When a free-standing (001) slab of polar orthorhombic (Pca21) Hf0.5Zr0.5O2 with 7 cation layers (bulk P ∥ c, alternating Hf/Zr planes, unpassivated, faces labeled by P as cut) is calculated with r²SCAN on r²SCAN+rVV10 geometries (remark: not checked against measurements; the film left that phase as it relaxed, and what it became depends on the search), the surface excess energy per unit area relative to the parent crystal, averaged over both sides is 1.469 J/m^2 and the ΔE_vac (P+ surface minus P− surface) is 0.07 eV.